Simulation summary

Task: estimate the r2SCAN+U shifted to the HSE06 gap result for BaMn2O3 in Immm.
Answer: refractive index along the a axis at 589 nm 2.10, refractive index along the b axis at 589 nm 2.08 and refractive index nc at 589 nm 2.12

Task: estimate the r2SCAN+rVV10 shifted to the HSE06 gap result for monoclinic Ag2In2S3Te in C2, #5.
Answer: index of refraction at 589 nm approximately perpendicular to the bc-plane 2.79, refractive index along the b axis at 589 nm 2.87 and refractive index at 8° from [001] at a wavelength of 589 nm 2.90

Task: estimate the r2SCAN shifted to the HSE06 gap result for monoclinic F6GeTe2Zn3 in C2, #5.
Answer: RI at 589 nm (vibration direction 11° from a) 2.09, refractive index along the b axis at 589 nm 2.16 and refractive index at 15° from [001] at a wavelength of 589 nm 2.37

Task: estimate the r2SCAN+rVV10 shifted to the HSE06 gap result for orthorhombic C6H3Br3N2 in Pca21, #29.
Answer: refractive index along the a axis at 589 nm 1.73, refractive index along the b axis at 589 nm 1.90 and refractive index nc at 589 nm 1.90

Task: estimate the r2SCAN+rVV10 shifted to the HSE06 gap result for orthorhombic Cl4H2Ra in Fddd, #70.
Answer: refractive index along the a axis at 589 nm 1.73, refractive index along the b axis at 589 nm 1.74 and refractive index nc at 589 nm 1.60

Task: estimate the r2SCAN+U shifted to the HSE06 gap result for tetragonal Cr2La2O7Sr in I4/mmm, #139.
Answer: RI at 589 nm (polarization ⊥ c) 2.15 and refractive index nc at 589 nm 2.20

Task: estimate the r2SCAN shifted to the HSE06 gap result for monoclinic Ag5F6K in C2/m, #12.
Answer: refractive index at 589 nm approximately along c* 1.87, RI at 589 nm (vibration direction 4° from a) 1.88 and refractive index along the b axis at 589 nm 1.90

Task: estimate the r2SCAN shifted to the HSE06 gap with spin–orbit coupling result for trigonal ClSbTe in P3m1, #156.
Answer: RI at 589 nm (polarization ⊥ c) 4.39 and refractive index nc at 589 nm 3.43

Task: estimate the r2SCAN+rVV10 shifted to the HSE06 gap result for orthorhombic AuPSe in Pca21, #29.
Answer: refractive index along the a axis at 589 nm 3.44, refractive index along the b axis at 589 nm 5.73 and refractive index nc at 589 nm 6.09

Q: What does r2SCAN shifted to the HSE06 gap give for trigonal KO8P2Ta in P-3, #147?
A: The RI at 589 nm (polarization ⊥ c) is 1.70 and the refractive index nc at 589 nm is 1.72.

Task: estimate the r2SCAN shifted to the HSE06 gap result for Na3Mg2TcO6 in C2/m.
Answer: RI at 589 nm (vibration direction 28° from a) 2.40, n(589 nm) at 31° from the b axis 1.04 and refractive index at 24° from [001] at a wavelength of 589 nm 1.45

Q: What does r2SCAN shifted to the HSE06 gap give for rhombohedral B2CaGa2O7 in R32, #155?
A: The RI at 589 nm (polarization ⊥ c) is 1.60 and the refractive index nc at 589 nm is 1.58.

Q: What does r2SCAN+rVV10 shifted to the HSE06 gap give for tetragonal As4Ca in P41212, #92?
A: The RI at 589 nm (polarization ⊥ c) is 3.71 and the refractive index nc at 589 nm is 3.68.

Task: estimate the r2SCAN+rVV10 shifted to the HSE06 gap result for Rb2LiRuBr6 in C2/m.
Answer: refractive index at 589 nm approximately along c* 2.03, RI at 589 nm (vibration direction 4° from a) 2.09 and refractive index along the b axis at 589 nm 2.39

Task: estimate the r2SCAN+rVV10 shifted to the HSE06 gap result for trigonal AtCl2Cs3 in P-3m1, #164.
Answer: RI at 589 nm (polarization ⊥ c) 1.70 and refractive index nc at 589 nm 1.72

Q: What does r2SCAN+U shifted to the HSE06 gap give for monoclinic CaLaMo2O6 in Pm, #6?
A: The refractive index at 42° from [001] at a wavelength of 589 nm is 1.18, the refractive index along the b axis at 589 nm is 2.33 and the RI at 589 nm (vibration direction 42° from a) is 2.52.

Q: What does r2SCAN+U shifted to the HSE06 gap give for monoclinic CuFeO7V2 in C2, #5?
A: The RI at 589 nm (vibration direction 23° from a) is 2.32, the refractive index at 39° from [001] at a wavelength of 589 nm is 2.96 and the refractive index along the b axis at 589 nm is 3.17.

Task: estimate the r2SCAN+rVV10 shifted to the HSE06 gap result for C8H14ClN3O4 in P-1.
Answer: refractive index at 58° from [001] at a wavelength of 589 nm 1.55, refractive index at 39° from [001] at a wavelength of 589 nm 1.67 and RI at 589 nm (vibration direction 36° from a) 1.77

Q: What does r2SCAN shifted to the HSE06 gap give for orthorhombic BiEu3O16V4 in C222, #21?
A: The refractive index along the a axis at 589 nm is 2.23, the refractive index along the b axis at 589 nm is 2.03 and the refractive index nc at 589 nm is 1.99.

Q: What does r2SCAN+rVV10 shifted to the HSE06 gap give for monoclinic Ga2I4InK in P2/m, #10?
A: The refractive index along the b axis at 589 nm is 2.80, the refractive index at 35° from [001] at a wavelength of 589 nm is 2.80 and the RI at 589 nm (vibration direction 16° from a) is 2.83.

Task: estimate the r2SCAN+rVV10 shifted to the HSE06 gap result for orthorhombic C10H4F2O2S in Pnma, #62.
Answer: refractive index along the a axis at 589 nm 2.05, refractive index along the b axis at 589 nm 1.93 and refractive index nc at 589 nm 1.63

Task: estimate the r2SCAN+rVV10 shifted to the HSE06 gap result for C12H20Cl2ORuS in P-1.
Answer: RI at 589 nm (vibration direction 58° from a) 1.78, n(589 nm) at 31° from the b axis 1.81 and refractive index at 38° from [001] at a wavelength of 589 nm 1.88

Task: estimate the r2SCAN+rVV10 shifted to the HSE06 gap result for monoclinic AcKSr2Te4 in P2/m, #10.
Answer: refractive index at 40° from [001] at a wavelength of 589 nm 2.55, refractive index along the b axis at 589 nm 2.58 and RI at 589 nm (vibration direction 21° from a) 2.65

Task: estimate the r2SCAN+rVV10 shifted to the HSE06 gap result for rhombohedral Br8CsGa2Tl in R-3, #148.
Answer: RI at 589 nm (polarization ⊥ c) 1.90 and refractive index nc at 589 nm 1.89